Simulation summary

According to ωB97M-V//ωB97X-D3(BJ), the reactant complex of the gas-phase protolysis Ir(EtCp)(cod) + HCl → Ir(cod)Cl + EtCpH (singlet; EtCpH: 1-ethylcyclopentadiene, cod: 1,5-cyclooctadiene) (remark: not checked against measurements) has an enthalpy at 298 K relative to the separated reactants of -31.1 kJ/mol.

At the ωB97M-V//ωB97X-D3(BJ) level, the reactant complex of the gas-phase ligand exchange Ni(CH2CHCH2)Cp + AlH3 → NiHCp + AlH2(CH2CHCH2) (calculated as a singlet) (remark: not checked against measurements) shows an enthalpy at 298 K relative to the separated reactants of -80.0 kJ/mol.

At the PW6B95-D3(BJ)//ωB97X-D3(BJ) level, the product complex of the gas-phase silylation MoO2I2 + Si2H6 → MoO2(SiH3)I + SiH3I (singlet) (remark: not checked against measurements) shows an enthalpy at 298 K relative to the separated reactants of 34.1 kJ/mol.

At the r2SCAN-D4//ωB97X-D3(BJ) level, the complex formed between HfCl4 and SiF(OSiH3)3 in the gas phase before they react to yield HfCl3F and SiCl(OSiH3)3 (singlet; second reactant: a molecular model of a fluoride; surface modeled: silica) (remark: not checked against measurements) shows an enthalpy at 298 K relative to the separated reactants of -42.9 kJ/mol.